Simulation summary

three-step thermal ALD of Ru on the Ru(0001) surface with sequential Ru(CO)<sub>5</sub>, HI and H<sub>2</sub> exposures, doses: 10 Pa for 2 s then 100 Pa for 10 s then 100 Pa for 10 s, with 5 s purges | a mean-field microkinetic model on optB88-vdW//rev-vdW-DF2 (worse than guessing on published processes) (remark: this model missed its lab check; the model has no sink for the precursor's carbon, so any that stays limits growth; unlimited, CVD-like growth from an endless supply of gas, with solid C favoured) | net areal density of Ru atoms added per cycle at 100 °C 8.0 atoms/nm² | net areal density of Ru atoms added per cycle at 200 °C 5600 atoms/nm² | net areal density of Ru atoms added per cycle at 300 °C 140000 atoms/nm² | net areal density of Ru atoms added per cycle at 400 °C 130000 atoms/nm²